| Compound | Space group | Case | Functional | Distance from the Au atom to its nearest neighbour, Ge (charge -3) [Å] | Displacement of the Au atom from the lattice site (charge -3) [Å] |
|---|---|---|---|---|---|
| Ge4SeS3 | P-1 | Au on Ge's site, an ordered alloy, on the 2i site with 2 S + 1 Se neighbours at a mean 2.48 Å | HSE06 | 2.52 | 0.62 |